Pt4Ag [R-3m], (10-11) surface, 4.8 Å film
functional: BEEF-vdW
D(E) averaged from about 0.2 eV below to about 0.2 eV above E_F: 1.382 states/eV per atom

yttrium indium vanadium oxide (YInV2O8) [No. 119], Sn_V (site 2 of 2), 1 of 6 replaced
functional: DFT-PBEsol
remark: doubtful: the moment doesn't fit the electron count, so bands are partly filled on this k-mesh
calculated largest energy gap near the Fermi level: 2.721 eV
calculated ε(lowest unoccupied) − ε(highest occupied): 0.000 eV

Y4Au3Al intermetallic [No. 25], Au_Y^{×} (next to 4 Al and 3 Au), relative to the pure elements, supercell of 32 atoms
functional: DFT (LDA)
remark: doubtful: it includes the strain energy of another functional's geometry
ΔE_f: 0.98 eV

TaTcIrAl intermetallic [No. 216], (110) face, d_slab = 13.1 Å
functional: DFT-PBEsol
E_vac − E_F: 4.71 eV

ZrTa5Mo6 intermetallic [No. 12], V_Ta^{×} (site 2 of 3), 24-site supercell
functional: DFT (r2SCAN)
D(E) averaged from about 0.4 eV below to about 0.4 eV above E_F: 0.928 states/eV per atom

lithium barium silver phosphide (LiBa2AgP2) [No. 187], (11-20) face, d_slab = 4.4 Å
functional: rev-vdW-DF2
EA: 2.30 eV

calcium magnesium oxide (CaMgO6) [No. 5]
functional: hybrid DFT (HSE06)
calculated band gap: 5.23 eV

rubidium potassium sodium antimonide (RbKNaSb) [No. 216], P_Sb, 1 of 8 replaced
functional: DFT (r2SCAN)
unit-cell edge length a: 8.139 Å
avg. dopant–NN distance (8 neighbors): 3.406 Å
volume change per atom: -2.178 %

scandium indium nitride (Sc3InN4) [No. 59], Mn_Sc (site 2 of 3), 1 of 12 replaced
functional: DFT (r2SCAN)
energy of substitution: 3.84 eV

ZrSe2Br2 [No. 12], Se_i^{×}, 30-site supercell
functional: GW (G0W0@r²SCAN)
calculated largest energy gap near the Fermi level: 2.035 eV
calculated ε(lowest unoccupied) − ε(highest occupied): 2.035 eV

Nb2Co7 intermetallic [No. 12], (001) face, d_slab = 5.8 Å
functional: DFT-PBEsol
D(E) averaged from about 0.2 eV below to about 0.2 eV above E_F: 1.518 states/eV per atom
degree of spin polarisation around E_F: -53.28 %
largest single-site spin moment (m_max): 1.484 μB

Ti2RhPtCu2Al2 [No. 115]
functional: r²SCAN-L
D(E) averaged from about 0.4 eV below to about 0.4 eV above E_F: 0.554 states/eV per atom

calcium mercury bromide (CaHgBr2) [No. 166]
functional: MVS
calculated band gap: 2.99 eV

Sr4Mg5La intermetallic [No. 123]
functional: DFT-PBEsol
remark: without LO-TO splitting
highest-frequency Γ mode without LO–TO splitting: 183 cm^-1

potassium sodium cadmium antimonide (KNaCd2Sb2) [No. 164], (11-20) face, d_slab = 9.6 Å
functional: DFT-PBEsol
EA: 3.09 eV

cadmium zinc indium oxide (CdZnIn4O8) [No. 160], V_Zn^{×}, 56-site supercell
functional: DFT-PBEsol
total spin moment per cell: 2 μB
largest single-site spin moment (m_max): 0.132 μB